Simulation summary

Within r2SCAN+SOC, ZrTiTa2Si8 (Amm2) is found to have a DOS near EF (about ±0.4 eV) of 0.389 states/eV per atom. A neutral Pt vacancy (site 4 of 4) in tetragonal ZrTi2Pt9 (P4/mmm) (24-atom supercell) was studied in HSE (remark: doubtful: the average over energy may be far from the value at the Fermi level itself, and can even change the other way), where its DOS near EF (about ±0.4 eV) equals 0.288 states/eV per atom. Pt substituting for Ta in 1T-tantalum disulphide (1/9 substitution) was studied in vdW-DF3-opt2, where its DOS near EF (about ±0.4 eV) equals 0.461 states/eV per atom. Neutral Cu in an interstitial position in monoclinic Ga6Al2N5P3 (Cm) (32-atom supercell) was studied in GGA-PBEsol, where its DOS near EF (about ±0.4 eV) equals 0.092 states/eV per atom. Ge substituting for Ga in hexagonal Hf5GaSb3 (P6_3/mcm) (1/4 substitution) was studied in r2SCAN+SOC, where its DOS near EF (about ±0.4 eV) equals 0.366 states/eV per atom. Within r²SCAN, orthorhombic Au4Cu2ZrPbTe8 (Amm2) is found to have a DOS near EF (about ±0.4 eV) of 0.524 states/eV per atom and a mixing energy relative to Au2CuPbTe4 and Au2CuZrTe4 in the I-42m structure of 0.616 meV/atom. Within r2SCAN+rVV10, monoclinic Mg6YSc3Co4 (Cm) is found to have a DOS near EF (about ±0.4 eV) of 0.716 states/eV per atom and a mixing energy relative to Mg3Y2Co2 and Mg3Sc2Co2 in the Cmmm structure of 11.62 meV/atom. Within GGA-PBEsol, a neutral Sb vacancy in Au4InBiSb2 (I4/mmm) (32-atom cell) is found to have a DOS near EF (about ±0.4 eV) of 0.463 states/eV per atom. Pb substituting for Ta in Ta2NbB6 (P-31m) (1 in 6) was studied in DFT-LDA, where its DOS near EF (about ±0.4 eV) equals 0.344 states/eV per atom. Within r²SCAN, tetragonal CaIrAlGa5 (P4mm) is found to have a DOS near EF (about ±0.4 eV) of 0.324 states/eV per atom and a mixing energy relative to CaIrGa6 and CaIrAl6 in the P4/mmm structure of 53.28 meV/atom. Cu substituting for Co in MnCo2Al (Fm-3m) (12.5% Cu) was studied in HSE, where its DOS near EF (about ±0.4 eV) equals 0.413 states/eV per atom, its spin polarisation near the Fermi level equals -41.44 %, its net μ_spin per cell equals 25.61 μB and its largest local spin magnetic moment μ_spin equals 3.855 μB. Within WC, Ag substituting for In in ZrZnInAl (Pmmm) (1 in 8) is found to have a DOS near EF (about ±0.4 eV) of 0.289 states/eV per atom. Within GGA-PBEsol, a neutral C vacancy (site 2 of 2) in Ge2C (P21) (24-atom cell) is found to have a DOS near EF (about ±0.4 eV) of 0.181 states/eV per atom. Within r²SCAN, cubic Sc4P3Se (Pm-3m) is found to have a DOS near EF (about ±0.4 eV) of 0.228 states/eV per atom, a Voigt–Reuss–Hill shear modulus of 70.39 GPa, a Hill-averaged Young's modulus of 171.5 GPa, an elastic tensor component C11 of 227.2 GPa, an elastic tensor component C12 of 38.66 GPa and an elastic tensor component C44 of 57.82 GPa. A neutral Ge vacancy in tetragonal YTiGe (I4/mmm) (30-atom supercell) was studied in r²SCAN, where its DOS near EF (about ±0.4 eV) equals 0.560 states/eV per atom, its spin polarisation near the Fermi level equals 22.67 %, its net μ_spin per cell equals 19.95 μB and its largest local spin magnetic moment μ_spin equals 1.282 μB. Within optB86b-vdW, Si substituting for Ge in NpRh2Ge2 (I4/mmm) (25% Si) is found to have a DOS near EF (about ±0.4 eV) of 1.571 states/eV per atom, a spin polarisation near the Fermi level of 67.56 %, a net μ_spin per cell of 8.252 μB and a largest local spin magnetic moment μ_spin of 3.747 μB. orthorhombic FeCuGe4 (Fmmm) was studied in MS2, where its DOS near EF (about ±0.4 eV) equals 0.373 states/eV per atom. Within HLE17, Os substituting for Fe in FeAl3Si2 (Pbcn) (1 in 4) is found to have a DOS near EF (about ±0.4 eV) of 0.246 states/eV per atom. Within HISS, Pt5GaAs (P4/mmm) is found to have a DOS near EF (about ±0.4 eV) of 0.129 states/eV per atom. Within GGA-PBEsol, tetragonal HfTa4Si3 (I4/mcm) is found to have a DOS near EF (about ±0.4 eV) of 0.580 states/eV per atom. A neutral Mg-on-Co antisite (site 3 of 4) in trigonal Mg3HfCo8 (P3m1) (36-atom supercell) was studied in r2SCAN+rVV10, where its DOS near EF (about ±0.4 eV) equals 0.771 states/eV per atom, its spin polarisation near the Fermi level equals -51.25 %, its net μ_spin per cell equals 33.82 μB and its largest local spin magnetic moment μ_spin equals 1.853 μB. Within r2SCAN+D3(BJ), neutral H in an interstitial position in tetragonal Sr2AgSn5 (I4mm) (32-atom supercell) is found to have a DOS near EF (about ±0.4 eV) of 0.366 states/eV per atom. A neutral Ni vacancy (10-fold site) in monoclinic YCo4Ni8 (C2/m) (26-atom supercell) was studied in HSE, where its DOS near EF (about ±0.4 eV) equals 0.247 states/eV per atom, its spin polarisation near the Fermi level equals -1.72 %, its net μ_spin per cell equals 26.2 μB and its largest local spin magnetic moment μ_spin equals 2.178 μB. Si substituting for Sn (site 1 of 2) in orthorhombic Ni6AuIn3Sn2 (Pmm2) (1/4 substitution) was studied in r²SCAN, where its DOS near EF (about ±0.4 eV) equals 0.591 states/eV per atom. Within optB86b-vdW, a neutral In vacancy in trigonal AuInSb (P3m1) (27-atom supercell) is found to have a DOS near EF (about ±0.4 eV) of 0.514 states/eV per atom. Within HSE, Sc substituting for vanadium in rutile vanadium(IV) oxide (P4_2/mnm) (1/8 substitution) is found to have a DOS near EF (about ±0.4 eV) of 0.039 states/eV per atom, a spin polarisation near the Fermi level of 100 %, a net μ_spin per cell of 6 μB and a largest local spin magnetic moment μ_spin of 1.026 μB. Within r²SCAN, Be substituting for B (site 3 of 5) in rhombohedral Ga3B5N7As (R3m) (x_Be = 20%) is found to have a DOS near EF (about ±0.4 eV) of 0.144 states/eV per atom. Within GGA-PBEsol, tetragonal Y2BiO2 (I4/mmm) is found to have a DOS near EF (about ±0.4 eV) of 0.137 states/eV per atom. orthorhombic TaMoS2Se2 (Pmc2_1) was studied in SG4, where its DOS near EF (about ±0.4 eV) equals 0.516 states/eV per atom. Within r2SCAN+SOC, Zn substituting for Si in Mn5Si3-type Y5Si3 (1/12 substitution) is found to have a DOS near EF (about ±0.4 eV) of 0.623 states/eV per atom. Ga substituting for Pt (site 2 of 3) in Sr2Pt4NiGe3 (P-4m2) (25% Ga) was studied in HISS, where its DOS near EF (about ±0.4 eV) equals 0.424 states/eV per atom. Within BEEF-vdW, cubic GaBi3 (Pm-3m) is found to have a DOS near EF (about ±0.4 eV) of 0.573 states/eV per atom.